Computed values

Q: What does SevenNet-0 (machine-learned potential) give for Ni₃Pd₅Ag₂Cu₂In₄ in Cm, #8?
A: The formation energy from the elements is -0.20 eV atom⁻¹.

Task: estimate the rev-vdW-DF2 result for Se2S7 in P1.
Answer: calculated band gap E_g 1.42 eV

Q: What does GW (G0W0 from PBE) give for ZnCdGeSiO₆ in R3, #146?
A: The calculated band gap E_g is 3.83 eV.

Task: estimate the PBE result for a (010)-oriented surface of InGaAs₂ in Cm, #8 (film thickness 6.3 Å).
Answer: mean nearest-neighbor separation 2.538 Å, film thickness (nucleus to nucleus) 4.823 Å and shortest interatomic distance 2.468 Å

Q: What does r2SCAN give for a neutral tellurium monovacancy in MgZn₃S₃Te in P3m1, #156 (supercell of 32 atoms)?
A: The calculated width of the largest electronic gap close to E_F is 1.048 eV and the calculated electronic gap between occupied and empty levels is 1.048 eV.

Task: estimate the BLYP result for the (010) surface of Ta2WMoN4 in Cm (7.6 Å film) (remark: doubtful: it includes the strain energy of another functional's geometry).
Answer: surface energy 0.73 J m-2

Q: What does MACE-MPA-0 (machine-learned potential) give for the (11-20) surface of Al2AsBi in P3m1 (6.4 Å film)?
A: The surface energy is 0.26 J m-2.

Task: estimate the PBEsol+D3(BJ) result for the (11-20) surface of RbAsF6 in R-3 (7.6 Å film).
Answer: VBM depth below vacuum 9.43 eV

Q: What does HSE06@PBE give for InGaAlN3 in Imm2?
A: The calculated width of the largest electronic gap close to E_F is 2.337 eV and the calculated electronic gap between occupied and empty levels is 2.337 eV.

Task: estimate the PBE result for Hf₂NbZr₃Zn₆ in Cmm2, #35.
Answer: mean Nb–neighbor distance (12 nearest neighbors) 3.022 Å

Q: What does PBE give for a (110)-oriented surface of PdNiGeSi in Pmm2, #25 (film thickness 4.6 Å)?
A: The calculated band gap E_g is 0.00 eV.

Q: What does r2SCAN give for aluminum at the silicon position (site 8 of 8) in Hf₄ZrTi₂IrSi₈ in Pm, #6 (1-in-16 replacement)?
A: The unit-cell edge length a is 6.622 Å, the unit-cell edge length b is 3.790 Å, the unit cell dimension c is 10.27 Å, the average distance from the impurity site to the 9 nearest atoms is 2.675 Å and the volume change per atom is 0.548 %.

Task: estimate the r2SCAN result for In substituting for Ge (site 8 of 13) in SnGe13Si2 in P3m1 (1 in 39) (remark: doubtful: it includes the strain energy of another functional's geometry).
Answer: substitutional energy 0.80 eV

Task: estimate the r2SCAN result for PbSi3C3Sn in Pm.
Answer: formation energy from the elements 0.42 eV atom⁻¹

Task: estimate the PBE result for GeO₂ in P6₃/mmc, #194 (remark: doubtful: it includes the strain energy of another functional's geometry).
Answer: formation energy from the elements -1.33 eV atom⁻¹
When GeO2 (phase not stated) is measured, the formation enthalpy is -580 kJ/mol (298 K).

Task: estimate the PET-OMat-S (machine-learned potential) result for a neutral H interstitial in BaPd2As2 in P4/mmm (30-atom cell, from the pure elements) (remark: doubtful: it relaxed to a cell whose proportions differ from the given one's by over 8%).
Answer: ΔE_f 0.15 eV

Task: estimate the PBE+D3(BJ) result for ZrSSe in P-6m2, #187.
Answer: electronic density of states near the Fermi level (within about 0.4 eV) 0.294 states/eV per atom

Task: estimate the LDA result for HfZrS2Se2 in C2.
Answer: calculated band gap E_g 1.16 eV

Task: estimate the PBEsol result for a (100)-oriented surface of B₃NP₂ in Imm2, #44 (film thickness 9.0 Å).
Answer: surface energy 1.27 J m-2

Task: estimate the PBE+D3(BJ) result for a freestanding sheet of In₂Te₅ in Cmc2₁, #36 (2L).
Answer: calculated E_g^dir 1.046 eV

Task: estimate the PBEsol result for a neutral gallium monovacancy (site 3 of 7) in InGa₇As₈ in P1, #1 (supercell of 32 atoms).
Answer: mean outward NN displacement Δr around the defect -0.279 Å and maximum host-atom displacement Δr_max 0.403 Å

Q: What does PBE give for In₂Al₃As₄Sb in Cm, #8?
A: The electron effective mass is 0.04 m_0.

Task: estimate the r2SCAN result for bismuth at the zirconium position (site 2 of 2) in Zr₃SiO₈ in Cmmm, #65 (1-in-6 replacement).
Answer: unit-cell edge length a 6.642 Å, unit-cell edge length b 6.682 Å, unit cell dimension c 6.349 Å, average distance from the impurity site to the 6 nearest atoms 2.229 Å and volume change per atom 2.166 %

Task: estimate the PBE+D3 result for indium at the germanium position (site 2 of 2) in CdGeAs₂ in Amm2, #38 (1-in-8 replacement).
Answer: electronic density of states near the Fermi level (within about 0.4 eV) 0.296 states/eV per atom